Computed values

rev-vdW-DF2 run on Tl4ZrSe4 in C2/m, monoclinic, nanosheet, 1-layer-thick film finished: ionization potential = 4.68 eV
DFT (LDA) run on (10-11)-oriented BaBi2O6 surface in P-31m, trigonal, d_slab = 3.7 Å finished: ionization potential = 6.34 eV
HISS run on Cs2CeCl6 in Fm-3m, (111) surface, 18.3 Å film finished: ionization potential = 8.51 eV
DFT-PBEsol run on (100)-oriented ScNbCo2Sb2 surface in Pmn21, orthorhombic, d_slab = 10.5 Å finished: ionization potential = 4.09 eV
MS1 run on MoSSe in R3m, sheet, 1 layer (remark: doubtful) finished: ionization potential = 6.12 eV
HSE12s run on (100)-oriented InAl2NP2 surface in Imm2, orthorhombic, d_slab = 5.6 Å finished: ionization potential = 5.90 eV
DFT-HSE06 run on (100)-oriented Ni4ZnO5 surface in C2/m, monoclinic, d_slab = 8.5 Å (remark: not the ground state) finished: ionization potential = 7.38 eV
DFT-HSE06 run on (100)-oriented ZrSnO4 surface in I-4m2, tetragonal, d_slab = 5.9 Å finished: ionization potential = 7.37 eV
DFT-HSE06 run on NaFeF3 in Pnma, (100) surface, 8.5 Å film finished: ionization potential = 5.34 eV
DFT (LDA) run on Mg2Cd3SeTe4 in R3m, (11-20) surface, 6.8 Å film finished: ionization potential = 5.66 eV
DFT-r2SCAN run on (010)-oriented Al2NP surface in Cm, monoclinic, d_slab = 3.5 Å finished: ionization potential = 6.17 eV
DFT-HSE06 run on (100)-oriented Fr2AgAuCl6 surface in I4/mmm, tetragonal, d_slab = 3.6 Å finished: ionization potential = 7.04 eV